Measurements on ZrS2 (P-3m1) find a band gap of 1.82 eV.
Q: What does rVV10 give for 1T-zirconium disulfide?
A: The calculated band gap is 0.8 eV.

Q: What does BLYP give for Ag4Al3 in Cm?
A: The calculated band gap is 0.0 eV.

Q: What does PBEsol+DMFT give for CaFePC in P4/nmm?
A: The calculated band gap is 0.0 eV.

Q: What does HSE06 give for ZrNbSn in I4/mmm?
A: The calculated band gap is 0.0 eV.